At the MVS level, CBrN (space group R3m) shows a m_h* (harmonic average over directions) of 1.907 m₀.
At the DFT-PBEsol level, α-B (space group R-3m) shows a m_h* (harmonic average over directions) of 0.275 m₀. When B (β-rhombohedral, R-3m) is measured, the hole mass is 1.8 m_e.
According to PBEsol+DMFT, sodium silver manganese hydride (NaAgMnH6) (space group F-43m) has a long-time d-shell moment in the paramagnet (maximum over sites) of 3.165 μ_B and a largest instantaneous d-shell magnetic moment of 3.349 μ_B.
At the DFT-r2SCAN level, lead chromium tin oxide (PbCr3SnO9) (space group Cc) shows a total magnetic moment per atom of 0.29 μB per atom.